Within r2SCAN+rVV10, a free-standing (110) film of 8 cation layers cut from cubic (fluorite, Fm-3m) CeO2 (at +2% biaxial strain, bare) (remark: not checked against measurements) is found to have an in-plane stress along the 5.54 Å cell edge in the bulk crystal at the same strain (tensile positive) of 7.11 GPa, an in-plane σ_bulk perpendicular to the 5.54 Å cell edge at the same strain (σ > 0 in tension) of 4.18 GPa, a bulk shear stress magnitude τ at the same strain (in-plane, along the 5.54 Å cell edge) of 0.02 GPa, a tensile (+) or compressive (−) surface stress along the cell's 5.54 Å axis of -1.09 N/m, a surface stress ⊥ 5.54 Å cell edge (+ tensile, − compressive) of 3.44 N/m and an absolute off-diagonal component of the surface stress tensor, with one axis along the 5.54 Å cell edge of 0.01 N/m.